formula & space group & system & theory & remark & result & observed \\
\hline
Na3OCl & Pm-3m & +2% biaxial strain in the (001) plane, other dimensions held & LDA & - & mean nearest-neighbour (NN) spacing 2.399 Å; min. Cl–1NN distance 3.133 Å; longest Cl bond length in the first coordination shell 3.164 Å & - \\
ZrCuSi₂ & P4/nmm & under biaxial strain of -3% in the (001) plane & PET-MAD-S 1.6 (machine-learned potential) & - & strain energy 21.59 meV/atom; average of the two in-plane principal stresses (tension taken as positive) -7.889 GPa & - \\
ordered W₀.₇₅Mo₀.₂₅Se₂ & P6̄m2 & under biaxial strain of -0.5% in the (0001) plane & PBEsol & - & electron band mass 0.45 m₀ & - \\
AuBiS2 & P3m1 & - & PBE+D3(BJ) & - & DOS within ~0.2 eV of EF 0.258 states/eV per atom; average electron speed at the Fermi level 4.916 10⁵ m/s & - \\
Mo₃Fe₃AlGe & Pm & under biaxial strain of +1.6% in the (010) plane & PBE & - & lattice parameter a 5.450 Å; unit cell dimension b 4.360 Å; lattice constant c 5.503 Å; volumetric mass density 8.090 g/cm^3; mean nearest-neighbour (NN) spacing 2.606 Å; min. Fe–1NN distance 2.548 Å & - \\
rock-salt TlI & - & - & HSE06 & - & calculated minimum direct band gap 2.650 eV & TlI (Cmcm): band gap 2.79 eV \\
GeTe & - & freestanding sheet & HSE06 & - & E_vac − E_VBM 4.43 eV & - \\
HfZrCl8 & P2 & +1.5% biaxial strain in the (001) plane, other dimensions held & PBE+D3(BJ) & - & calculated minimum direct band gap 3.650 eV & - \\
Hf₂CN & R3̄m & under biaxial strain of +1% in the (112̄0) plane & PBE & - & average volume per atom 12.2 A^3/atom & - \\
ReWS₃Se & P3m1 & - & LDA & doubtful: it includes the strain energy of another functional's geometry & formation energy per atom -0.72 eV atom⁻¹ & - \\
rock-salt BaSe & Fm-3m & +3.6% uniaxial strain along [111], other dimensions held & PBEsol & - & electron band mass 0.41 m₀ & - \\
TiNiCuLi & P4mm & - & MACE-MPA-0 (machine-learned potential) & doubtful: it relaxed to a cell whose proportions differ from the given one's by over 8% & second-order elastic constant C44 38.13 GPa; VRH Poisson's ratio 0.316; vL (polycrystal) 3.848 km s⁻¹; polycrystalline transverse sound velocity 1.997 km s⁻¹; Debye characteristic temperature from elastic data 275.9 K & - \\
BaSrIrO4 & I4mm & +0.8% biaxial strain in the (001) plane & SevenNet-l3i5 (machine-learned potential) & - & strain energy 1.252 meV/atom; average of the two in-plane principal stresses (tension taken as positive) 1.604 GPa & - \\
Ge2SSe & - & sheet, +2.4% biaxial strain in its plane & LDA & doubtful & E_vac − E_VBM 5.17 eV & - \\
HfNbTi₂Si₄ & Pmm2 & pressurized to 3 GPa & PET-MAD-S 1.6 (machine-learned potential) & - & average volume per atom 15.4 A^3/atom & - \\
HfSnS₄ & - & freestanding sheet & rVV10 & - & calculated minimum direct band gap 0.887 eV & - \\
ordered Ta₀.₅Nb₀.₅P & Imm2 & under biaxial strain of +1.2% in the (010) plane & PBE & without LO-TO splitting & highest optical phonon frequency at Γ 384 1/cm & - \\
AlInN2 & R-3m & on the lattice of ScInN2 & PBEsol & - & mean nearest-neighbour (NN) spacing 2.239 Å; mean Al-site bond distance (CN = 6) 2.192 Å & - \\
HfGeO₄ & P4̄m2 & - & PBE & - & formation energy per atom -2.35 eV atom⁻¹ & - \\
cadmium dolomite (MgCdC₂O₆) & - & under biaxial strain of -1.5% in the (0001) plane & PBE & - & strain energy 3.545 meV/atom; average of the two in-plane principal stresses (tension taken as positive) -3.325 GPa & - \\
CoZnSiO₄ & Imma & under biaxial strain of -1% in the (100) plane & PBEsol & - & calculated minimum direct band gap 0.729 eV & - \\
Mo₇CrN₈ & Pmm2 & - & MACE-MPA-0 (machine-learned potential) & - & G_VRH 203.1 GPa; E_VRH 521.7 GPa; VRH Poisson's ratio 0.284; vL (polycrystal) 8.704 km s⁻¹; polycrystalline transverse sound velocity 4.778 km s⁻¹; Debye characteristic temperature from elastic data 742.3 K & - \\
CoCl₂ & - & freestanding sheet & PBE & - & conduction band minimum below the vacuum level 5.92 eV & - \\
Mn₆IrPt & P6̄m2 & - & MACE-MPA-0 (machine-learned potential) & - & formation energy per atom -0.18 eV atom⁻¹ & - \\